Formula  Space group  Case  Theory  Remark  Isotropic ²⁹Si hyperfine coupling a [MHz]  Axial ²⁹Si hyperfine coupling b (A∥ = a + 2b) [MHz]
diamond cubic Si  Fd-3m  Zn on Si's site next to interstitial Fe, charge -1, spin 3/2, about C3v symmetry, nucleus: Si with 4 Si at 2.34 to 2.37 Å, 4.44 Å from the atom with the most spin, mean of 6 alike  DD-PBE0 on HSE06 geometries  the isotropic part lacks core polarization  -3.05  -0.44